DFT results

HSE06@PBE gives In substituting for Al in layered hexagonal AlN (space group P63/mmc) (1 in 16) a theoretical largest energy gap near the Fermi level of 4.220 eV and a theoretical gap between the highest occupied and lowest unoccupied levels of 4.220 eV. In the lab, undoped AlN (phase not stated) shows a band gap of 6.2 eV (extrapolated to 0 K, Varshni fit). TPSS gives a neutral Ta vacancy in TaFeSb (space group I-4m2) (under -0.5% of biaxial strain in the (001) plane (on the ordered crystal's own axes), 24-atom cell) (remark: doubtful: the moment doesn't fit the electron count, so bands are partly filled on this k-mesh) a net spin magnetisation per cell of 1.338 μB and a maximum local spin moment of 0.412 μB. DFT (PBEsol) gives SrAgAu4 (space group Cmmm) a ΔEf of -0.41 eV per atom. HSE06@PBE predicts that the monoclinic Si2GeN4 (010) surface (space group #11) (5.9 Å thick) has a theoretical lowest direct bandgap of 2.958 eV. DFT (PBE) gives rhombohedral MgZn4O5 (space group #160) a ΔEf of -1.65 eV per atom. RPBE gives the (11-20) surface of NiFe (space group P-6m2) (6.2 Å film) (remark: doubtful: it includes the strain energy of another functional's geometry) a surface energy per unit area of 2.14 J/m2. PBE+D3(BJ) gives a two-dimensional (2D) nanosheet of monoclinic CdSbSe3 (space group #12) (2 monolayers) (remark: doubtful: the cells may differ in a second way, such as a distortion that only some of them made, so their differences needn't come from the stated change) a cleavage energy of 0.28 J/m2. PET-OMat-S (machine-learned potential) predicts that the orthorhombic HfTiSi2 (100) surface (space group #31) (7.4 Å thick) has a surface energy per unit area of 1.85 J/m2. DFT (PBE) predicts that the monoclinic VReSi4 (100) surface (space group #12) (3.9 Å thick) has a workfunction of 4.50 eV. PBE0@PBE predicts that a sheet of 2H-SnS2 (space group P-3m1) (5 layers) has a theoretical energy band gap of 2.88 eV. In the lab, SnS2 (P-3m1) shows a band gap of 2.27 eV (monolayer). PBE+D3(BJ) predicts that the (100) surface of InGaP2 (space group Pmn21) (10.0 Å film) has an ionisation energy of 5.25 eV. r2SCAN+rVV10 gives the orthorhombic Na3LiAgCl3Br2 (100) surface (space group #44) (7.9 Å thick) an electron affinity of 2.90 eV.